crystal; symmetry; case; theory; volume [Å³ per atom]
sodium gold cobalt oxide (Na₂AuCoO₄); Cm; -; HSE; 14.3
In₃AlP₂As₂; C2; -; GGA-PBEsol; 25.3
CGe; Pmm2; -; r²SCAN; 12.3
sodium scandium bismuth oxide (NaSc₂BiO₆); R3; at 8 gigapascals; vdW-DF2; 12.8